rev-vdW-DF2 predicts that IBr3 (space group P-1, No. 2) has an electron effective mass of 0.33 m_e. PBEsol gives InGa2Sb3 (space group Imm2) a formation energy of -0.1 eV/atom.